Calculated properties

When an O atom (of a hydroxyl; neighbours Zn at 2.01 Å (which has 4 O), In at 2.17 Å (5 O), Zn at 2.32 Å (5 O); H at 0.990 Å; 0.99 Å from the defect) at interstitial H (charge +1; as a hydroxyl; nearest metals Zn at 2.4 Å, Zn at 2.4 Å, In at 2.5 Å, Zn at 2.8 Å and In at 2.9 Å) in a-In–Ga–Zn–O with cation ratio In:Ga:Zn = 5:1:6 is calculated with HSE06 on r2SCAN geometries (remark: such values missed their lab check; a learned potential made the glass), the ¹⁷O quadrupole coupling C_Q (eQV_zz/h) is -4.24 MHz and the EFG asymmetry parameter η is 0.49.

We ran ωB97M-V//ωB97X-D3(BJ) on removal of one neutral chlorine atom from gaseous WCl3(OH)⁻ to leave WCl2(OH)⁻ (remark: not checked against measurements; a ground state's spin is unsure) and found that its dissociation energy at 0 K is 4.63 eV.

We ran rev-vdW-DF2 on O* on Co/Si-terminated CoSi2(110) and found that its net charge of the adsorbed species by Bader analysis is -1.59 e, its ΔΦ (after minus before adsorption) at one adsorbate per 1.21 nm² is 0.11 eV and its highest-frequency harmonic mode of the adsorbate is 563 cm⁻¹.

We ran rev-vdW-DF2 on gaseous Cu(C15H21N2)2 (C15H21N2 has SMILES CN=C(C=C(C)[N-]CC(C)C)c1ccccc1) (from the crystal with space group C2/c, 2 formula units per primitive cell) and found that its dipole moment μ is 0.05 D, its minimum harmonic wave number is 18 cm⁻¹ and its mean Cu–N bond distance is 1.960 angstrom.

We ran vdW-DF2 on MeSH adsorbed on bare W(110) (coverage 0.88 per nm², reacted: split into CH3S (on W) and H (on W), 1 S-H bond opened) (remark: the same calculation in r2SCAN+rVV10 missed its lab check; other products may be lower) and found that its reactive adsorption energy relative to the gas-phase molecule (negative = exothermic) is -2.33 eV.

We ran HSE06 on boron at the carbon position paired with boron at the silicon position in zinc-blende SiC (most favourable atomic arrangement for each defect charge) (remark: not checked against measurements) and found that its lowest of the three principal elastic dipole components, charge +1, Fermi level pinned to the VBM (positive = lattice dilation) is -5.0 eV, its intermediate principal double-force moment of the defect (elastic dipole, positive = expansive), charge +1, Fermi level at the top of the valence band is 0.0 eV and its largest elastic dipole eigenvalue at charge +1, Fermi energy at the valence-band maximum (positive if the lattice expands) is 2.2 eV.

We ran ωB97X-D3(BJ) on gaseous BF2I⁺ (doublet, cation of: difluoroiodoborane) and found that its r(B-F) (center to ligand) is 1.284 angstrom, its B–I separation is 2.236 angstrom, its F–B–F angle is 131 °, its minimum F-B-I angle is 114 ° and its largest ∠F–B–I is 115 °.

When a neutral Mg atom interacting with a neutral Ag atom in vacuum (b = 0 trajectory on the lowest electronic state found, as a function of relative translational energy) is calculated with scalar-relativistic PBE0 (remark: not checked against measurements), the distance of closest approach at 1 eV is 1.950 angstrom, the distance of closest approach at 3 eV is 1.778 angstrom, the distance of closest approach at 10 eV is 1.518 angstrom, the distance of closest approach at 30 eV is 1.264 angstrom, the distance of closest approach at 100 eV is 0.997 angstrom and the distance of closest approach at 300 eV is 0.747 angstrom.

We ran ωB97M(2) with measured sublimation enthalpies and rev-vdW-DF2's formation energy of the solid on the reaction Mo(N(CH3)2)4(g) + 8 SiHCl3(g) → MoSi2(s) + 6 SiCl4(g) + 4 CH3NCH2(g) + 6 H2(g) (remark: the same calculation in ωB97M-V missed its lab check) and found that its enthalpy of reaction at 298 K is 0.82 eV.

We ran r2SCAN on the asymmetric 35.4° grain boundary (1 -4 1)/(-11 -4 5) (Σ27) in L12 Al3Lu and found that its largest interstitial site radius, center to nearest nucleus is 2.45 angstrom.

When the dissociative attachment process e + CHFClI → H⁻ + CFClI in the gas phase is calculated with r2SCAN-D4//ωB97X-D3(BJ) (remark: not checked against measurements), the reaction threshold energy from thermochemistry at 0 K is 3.13 eV.

When an In atom (bonded to 6 O at 2.12 to 2.24 Å; 5.9 Å into the bixbyite In2O3 from the interface) in a stack of bixbyite-In2O3(001)/a-Al2O3 heterostructure is calculated with HSE06 ΔSCF (remark: atoms' shifts narrowly missed their lab check; one small model of the interface), the core-level In 3d binding-energy shift (relative to the mean line inside the bixbyite In2O3) is 0.04 eV.

When a surface Cu atom (bonded to 9 Cu, and to Si of the adsorbate; level with the adsorbate-free surface's top heavy atom; Cu-Cu 2.48 to 2.56 Å, Cu-adsorbate Si 2.53 Å; one of 2 alike) beside reacted Si2H6 (split into 2 × SiH3 (on Cu)) on bare (111)-oriented copper surface (θ = 1.14 nm⁻²) is calculated with r2SCAN on r2SCAN+rVV10 geometries (remark: other products may be lower), the ground-state Bader charge of Cu is 0.01 e and the Bader charge on core-ionised Cu, counting the hole's positive charge is 0.51 e.

We ran LC-ωPBE-D3(BJ)/SMD//B3LYP-D4 with no outer waters on the aqueous equilibrium [Al(HO2)(H2O)5]²⁺ + HO2⁻ ⇌ [Al(HO2)2(H2O)4]⁺ + H2O (ligand, in any protonation state: peroxide) (remark: the same calculation in ωB97M-V/SMD missed its lab check; the method's mean absolute error on like measurements is 8.8 log units) and found that its log10 of the stability constant at 25 °C is 16.1.

When a free-standing (111) slab of polar orthorhombic (Pca21) HfO2 with 5 cation layers (polar axis [001], H2O-covered surfaces (4 H2O/45 Å² each)) is calculated with one-shot HSE06 on r2SCAN+rVV10 orbitals and geometries (remark: this method missed its lab check; some molecules are loosely bound and turn easily; sensitive to the arrangement of H; the k-mesh can miss a band edge), the ionisation potential from the bulk valence band maximum at the positively polarised face is 5.74 eV and the bulk-referenced ionization potential of the negatively polarized surface is 7.50 eV.

We ran PBEsol ΔSCF on r2SCAN geometries on germanium at a substitutional site paired with oxygen at a substitutional site in diamond (C) (charge 0, atom: C with 3 C at 1.48 to 1.57 Å and 1 Ge at 2.27 Å, 2.2 Å from the defect) (remark: such values missed their lab check) and found that its C 1s core-electron binding energy shift (ΔCEBE) relative to the pristine lattice is -2.40 eV.

When a C atom (in a molecule with no bond to the surface; bonded to 3 H and C; one of 4 alike) of intact adsorbed SiH2(NEt2)2 on (101) surface of α-cristobalite SiO2 with a single-silanol density of 4.9 nm⁻² (θ = 0.61 nm⁻²) is calculated with r2SCAN+rVV10, the interatomic distance between bonded C and H atoms is 1.09 angstrom, the interatomic distance between bonded C atoms is 1.52 angstrom and the height along the surface normal, measured from the adsorbate-free slab's topmost heavy atom is 2.8 angstrom.

When HfCp2Me2 adsorbed on Ru(0001), with a quarter layer of O in hcp hollows (2×2) (non-dissociative adsorption, θ = 0.99 nm⁻²) is calculated with r2SCAN+rVV10 (remark: at best metastable, as a reacted form is lower in r2SCAN+rVV10), the surface distortion energy is 0.04 eV, the deformation energy of the adsorbate is 1.32 eV, the ΔE_int of the deformed adsorbate and slab is -3.09 eV and the nonlocal dispersion contribution to the adsorption energy is -0.80 eV.

We ran HSE06 on r2SCAN geometries on Ge [Fd-3m] (in tension along [100], other stresses relaxed) (remark: the same calculation in r2SCAN missed its lab check; a rough estimate, from a coarse k-mesh) and found that its tensile σ_ideal (estimated at r2SCAN ε_peak) is 18.8 GPa.

When interstitial phosphorus in cubic Rh [Fm-3m] (p(PH3) = p(H2) = 1 bar, assuming no compound formation) is calculated with PBEsol on rescaled r2SCAN geometries (remark: not checked against measurements), the log₁₀ solubility of P (P/host atomic ratio) at 100 °C is -11.4, the log₁₀ solubility of P (P/host atomic ratio) at 400 °C is -6.2 and the log₁₀ solubility of P (P/host atomic ratio) at 800 °C is -3.6.

We ran LDA on r2SCAN+rVV10 geometries on a slab model of the monoclinic ZrO2 (110) surface (P21/c, free-standing, 8 cation layers) (surface loading of 3 HF for every 39 Å² of each face) (remark: not checked against measurements; sensitive to the arrangement of H) and found that its magnitude of the vacuum potential step across the slab is 0.00 eV.

We ran r2SCAN on r2SCAN+rVV10 geometries on I41/amd TiO2 (anatase) as a freestanding (101) slab 4 cation layers thick (2×1 cell, with 1 × (O replaced by 2 F) on each face per 39 Å² cell) (remark: not checked against measurements; these methods wrongly put other TiO2 phases below rutile) and found that its energy relative to the bulk rutile (P42/mnm) phase and free HF and H2O at 0 K is -28.1 meV per cation and its relative energy of the corresponding bulk phase (bulk rutile, P42/mnm, taken as zero) is -42.5 meV per cation.

We ran HISS on F on O's site in amorphous Ga-Zn oxide (Ga:Zn = 2:1) (at an O site originally bonded to Ga at 1.82 Å, Ga at 1.84 Å, Zn at 1.95 Å) (remark: a learned potential made the glass; not checked against measurements; one site in one model; includes a lasting rearrangement of the glass) and found that its (+1/-1) thermodynamic transition level below the conduction band edge is -0.16 eV.

We ran PBE0-D3(BJ)//ωB97X-D3(BJ) on the gas-phase ion-pair formation e⁻ + InMe(OH) → In(OH)⁺ + CH3⁻ + e⁻ (remark: not checked against measurements) and found that its reaction threshold energy from thermochemistry at 0 K is 9.73 eV.

We ran a collision-limit estimate on ωB97M-V//PBE0-D3(BJ) with Lindemann falloff on the gas-phase reaction Al(N(CH3)2)Cl2 → AlCl2 + N(CH3)2 (remark: not checked against measurements) and found that its log10(k_max / s⁻¹) at 300 °C in 100 Pa N2, with k_max an upper bound on the rate constant is -16.2.

We ran HSE06 on an adatom of C on free-standing monolayer 2H-MoTe2 (remark: the defect holds the carrier little better than the perfect sheet does; the same atoms are lower as another defect; such values missed their lab check) and found that its (0/-2) thermodynamic transition level above the valence band edge is 1.79 eV, its (0/-2) thermodynamic transition level below the conduction band edge is -0.22 eV and its vacuum-aligned ε(0/-2) is -3.42 eV.

We ran harmonic transition-state theory on optB88-vdW//rev-vdW-DF2 on the reaction Hf(MeCp)(NH2)* → Hf(MeCp)(NH)* + H* on Hf/N-terminated HfN(100) (remark: the same calculation in rev-vdW-DF2 missed its lab check on barriers; the program warned about an electronic state; the barrier may be too low, as DFT didn't follow the whole path) and found that its log10 of the rate constant of the forward reaction in s⁻¹ at 200 °C is 6.4, its log10 of the rate constant of the forward reaction in s⁻¹ at 300 °C is 7.5, its log10 of the rate constant of the forward reaction in s⁻¹ at 400 °C is 8.3 and its common logarithm of the rate constant of the back reaction in s⁻¹ per site, at 300 °C and unit coverages is 2.8.

When bulk InP (F-43m) in which 3.7% of the phosphorus sites are occupied by selenium (impurity density 7.3×10²⁰ cm⁻³) (neutral dopants in a periodic supercell, lattice constants fixed at the undoped r2SCAN+rVV10 values, without SOC) is calculated with TASK on r2SCAN geometries (remark: not checked against measurements; the sampled k-points may miss some valleys), the Fermi energy measured from the bottom of the conduction band in the dopant-free host with as many added electrons and a uniform neutralizing background is 0.760 eV.

When B82-Zr2Al [P63/mmc] is calculated with rev-vdW-DF2 (remark: not checked against measurements), the ΔfG at T = 200 °C within the harmonic approximation is -0.345 eV/atom, the ΔfG at T = 300 °C within the harmonic approximation is -0.341 eV/atom and the ΔfG at T = 400 °C within the harmonic approximation is -0.337 eV/atom.

We ran HSE06 on r2SCAN geometries on an O atom (bonded to 2 Ga and 2 Zn; 3.54 Å from the defect) at an O vacancy (charge +2; the missing O was bonded to 2 In, 1 Ga and 1 Zn; nearest metals In at 2.3 Å, Zn at 2.4 Å, In at 2.5 Å, Ga at 2.8 Å and Zn at 3.3 Å) in InGaZnO4 with an amorphous structure (remark: such values missed their lab check; a learned potential made the glass) and found that its ¹⁷O quadrupole coupling C_Q (eQV_zz/h) is 4.25 MHz.

We ran LC-ωPBE + transition-state theory with a kT/h prefactor on a Si dangling bond (backed by three Si, a model of the Pb1 centre) near the interface of SiO2/Si(001) interface (0.6 Å into the Si from interface 2, total charge 0, reaction: Si• + H2 → Si-H + H) (remark: one path at one site in one model; the same calculation in HSE06 missed its lab check) and found that its log10 of the zero-point-energy-corrected forward reaction frequency in Hz (s⁻¹) at 125 °C is 2.1 and its log10 of the zero-point-energy-corrected forward reaction frequency in Hz (s⁻¹) at 400 °C is 6.7.

We ran RPBE//rev-vdW-DF2 on the reaction CpH* → (Cp)* + H* on Al/Ni-terminated NiAl(110) precovered with 6.4 Al(CH3) per nm² (periodic surface cell of 0.94 square nanometres) (remark: the layer rearranges into a higher form than its reference, and a lower one may exist; the reactant is unbound in this method, so this means little) and found that its activation energy from the adsorbed reactant is 4.09 eV.